Crystal  System  Theory  Remark  Result
Pt at the (10-11)[1-210] symmetric tilt grain boundary in hcp Ru  substituting for Ru 2.3 Å from the boundary plane, one solute atom per 0.66 nm²  r2SCAN  this method missed its lab check  segregation energy from a substitutional site in bulk Ru (negative if bound) -0.03 eV
reconstructed, initially clean β-Si<sub>3</sub>N<sub>4</sub>(0001) surface with 2.7 adsorbed H atoms per nm²  removal of one surface atom as NH3(g), 1.50 nm² cell  HSE06//r²SCAN+rVV10  not checked against measurements; an upper bound  removal energy (at the easiest site found, with any ligands taken from the surface) 6.73 eV